{"formula": "amorphous SiO2 with 4.1 OH per nm²", "case": "reaction O-H* + RuCpEt(CO)2 → O-Ru(C5H5)(CO)2* + C2H6 (RuCpEt(CO)2 = dicarbonyl(cyclopentadienyl)(ethyl)ruthenium) at a full inhibitor layer of (dimethylamino)trimethylsilane (bound by SiMe3(NMe2) + H* → SiC3H9* + C2H7N; 2.8 per nm²), 1.45 nm² cell, gas at 10 Pa", "xc": "transition-state theory on HSE06-D3(BJ)//r2SCAN+rVV10", "remark": "not checked against measurements; from a constrained structure, not a true saddle; one patch of a glass that a learned potential made; the slab has a lower form; with estimated vibrations", "log10 of the rate constant of the reaction from the adsorbed state in s⁻¹ (250 °C)": -25.1}